First-principles data

monoclinic Ni3Pd2Mn2Fe (space group No. 10)
functional: DFT-r2SCAN
remark: not the ground state
net magnetization: 1.74 μB/atom

monoclinic OsScCa2O6 (space group No. 14)
functional: r2SCAN+D3(BJ)-ATM
remark: not the ground state
net magnetization: 0.30 μB/atom

tetragonal Heusler SnRh2Fe
functional: DFT (LDA)
net magnetization: 0.91 μB/atom
measured: saturation moment per atom = 0.925 μB (tetragonally distorted Heusler, 4.2 K)

tetragonal Pd5MnMg4 (space group No. 123)
functional: HSE12s
remark: not the ground state
net magnetization: 0.49 μB/atom

FeCo4Ni7 (space group P-1)
functional: DFT-PBEsol
net magnetization: 1.14 μB/atom

orthorhombic CrScO3(001) surface (space group No. 62), 10.0 Å slab
functional: HISS
remark: not the ground state
net magnetization: 0.60 μB/atom

cubic GaMnIrFe (space group No. 216)
functional: DFT-PBEsol
net magnetization: 1.47 μB/atom

FeRhPd (space group P4/nmm), (110) surface, 3.8 Å film
functional: PBEsol+SOC
remark: doubtful
net magnetization: 1.36 μB/atom

orthorhombic NiCo3 (space group No. 59)
functional: HSE12s
remark: doubtful: the cells may be in different spin or electronic states, so their differences needn't come from the stated change
net magnetization: 1.76 μB/atom

hexagonal PtCoNi6 (space group No. 187)
functional: BEEF-vdW
net magnetization: 0.74 μB/atom

TiRh3, (111) film, about 13 Å thick, with Co for the outermost Rh
functional: DFT-PBEsol
net magnetization: 0.31 μB/atom

tetragonal CoFe6 (space group No. 139)
functional: DFT-r2SCAN
net magnetization: 2.53 μB/atom

Mn4CoPd2Ni (space group I4/mmm)
functional: BEEF-vdW
net magnetization: 2.27 μB/atom

cubic MnCrNb2(110) surface (space group No. 225), 8.6 Å slab
functional: DFT (LDA)
net magnetization: 0.33 μB/atom

Cr2C (space group R-3m), (11-20) surface, 6.9 Å film
functional: DFT-PBEsol
net magnetization: 0.27 μB/atom

Sc4CoNi3 (space group P4/mmm), (110) surface, 6.6 Å film
functional: DFT-PBEsol
net magnetization: 0.00 μB/atom

Mn6Fe4CoGe (space group Amm2)
functional: optPBE-vdW
net magnetization: 1.54 μB/atom

trigonal VMg2I6 (space group No. 162)
functional: PBEsol+SOC
net magnetization: 0.33 μB/atom

orthorhombic ordered Ba0.5Sr0.5RuO3 (space group No. 44)
functional: optB88-vdW
net magnetization: 0.30 μB/atom

rock salt PuAs
functional: DFT-r2SCAN
net magnetization: 2.49 μB/atom
measured: saturation moment per atom = 0.175 μB (NaCl type, extrapolated to 0 K)

trigonal Ir2SrO6 (space group No. 162)
functional: PBEsol+SOC
net magnetization: 0.00 μB/atom

rhombohedral TlGdSe2(11-20) surface (space group No. 166), 8.3 Å slab
functional: DFT-PBEsol
net magnetization: 1.75 μB/atom

orthorhombic NiCu3O4 (space group No. 69)
functional: PBEsol+SOC
net magnetization: 0.08 μB/atom

SrRhF6 (space group R-3m)
functional: r2SCAN+D3(BJ)
net magnetization: 0.12 μB/atom

cubic Cu2Gd (space group No. 227)
functional: DFT-PBEsol
net magnetization: 2.45 μB/atom

orthorhombic NiV (space group No. 51)
functional: N12
net magnetization: 0.00 μB/atom

tetragonal Sn6Fe4Y (space group No. 121)
functional: BEEF-vdW
net magnetization: 0.73 μB/atom

Ca3MnGa3Ge2 (space group P-62m), (10-10) surface, 12.0 Å film
functional: DFT-r2SCAN
net magnetization: 0.43 μB/atom

rhombohedral NiCo5Rh(11-20) surface (space group No. 160), 5.0 Å slab
functional: DFT-r2SCAN
net magnetization: 1.64 μB/atom

ZnEuSbF, thin film exposing the (100) face, slab thickness of about 8 Å
functional: HSEsol
net magnetization: 1.75 μB/atom

tetragonal Cr2Hf3N5(110) surface (space group No. 139), 8.8 Å slab
functional: DFT-r2SCAN
net magnetization: 0.65 μB/atom

monoclinic VSiO3 (space group No. 15)
functional: optPBE-vdW
remark: not the ground state
net magnetization: 0.60 μB/atom